Computed values

| Crystal | Symmetry | Case | measured | Theory | Remark | Result |
|---|---|---|---|---|---|---|
| trigonal CMo$_{2}$ | P$\bar{3}$m1 | biaxially strained by +0.75% in the (10$\bar{1}$0) plane | - | DFT-PBEsol | - | cell volume per atom 12.4 Å^3/atom |
| tetragonal scandium hafnium tungsten oxide Sc$_{2}$HfWO | P4/mmm | - | - | DFT (r2SCAN) | - | ρ 9.377 g/cm3; average nearest-neighbor distance ⟨d$_{NN}$⟩ 2.342 Å; a-axis length 4.282 Å; ⟨d⟩ from the W site to its 12 NNs 3.085 Å |
| trigonal scandium aluminum nitride Sc$_{2}$AlN$_{3}$ | P$\bar{3}$m1 | biaxially strained by -1% in the (0001) plane | - | SCAN | - | strain-induced change in total energy 3.954 meV per atom; mean in-plane normal stress in the tension-positive convention -5.963 GPa |
| monoclinic indium titanium oxide In$_{2}$Ti$_{2}$O$_{7}$ | C2/m | (001) plane strained biaxially by -3%, remaining dimensions unchanged | - | DFT-PBEsol | - | min. optical phonon freq. at Γ (imag. as negative) 70.52 cm^-1 |
| orthorhombic SnCd$_{4}$S$_{3}$Se$_{2}$ | Imm2 | fixed Pb$_{4}$SnS$_{3}$Se$_{2}$ cell | - | hybrid DFT (HSE06) | doubtful | theoretical direct band gap 1.739 eV |
| ZnGa2SSe3 | P1 | - | - | PBEsol+D3(BJ) | - | directionally averaged hole effective mass (harmonic mean) 0.293 m0 |
| tetragonal magnesium oxide MgO | P4$_{2}$/mnm | - | MgO (Fm-3m): refractive index = 1.74 (mean index) | HSE06+BSE | - | n(589 nm) with excitonic effects 1.818 |
| tetragonal hafnium zirconium molybdenum nitride HfZr$_{2}$MoN$_{4}$ | I4/mmm | - | - | hybrid DFT (HSE06) | doubtful: it includes the strain energy of another functional's geometry | formation energy per atom -1.39 eV/atom |
| trigonal potassium lithium zinc oxide KLiZnO$_{2}$ | P3m1 | - | - | MACE-MPA-0 (machine-learned potential) | - | cell volume per atom 13.1 Å^3/atom |
| tetragonal W$_{3}$Al$_{4}$ intermetallic | I4/mmm | fixed W$_{3}$Si$_{4}$ cell | - | SevenNet-0 (machine-learned potential) | without LO-TO splitting | highest Γ-point phonon frequency 379 cm^-1 |
| cubic LiTiPtIn intermetallic | F$\bar{4}$3m | - | - | PBEsol on HSE06 bands + SOC | - | μ$_{p}$ at 300 K (isotropic average) 21.78 cm²/(V s) |
| tetragonal WRuIr$_{2}$ intermetallic | P4/mmm | fixed WRuNi$_{2}$ cell | - | DFT (r2SCAN) | - | basal-plane resistivity due to electron-phonon scattering at 300 K 5.719 uOhm cm; e-ph resistivity at 300 K (I ∥ c) 5.152 uOhm cm; electron-phonon interaction constant lambda 0.225; electron mean free path (EMFP) at 300 K 20.45 nm |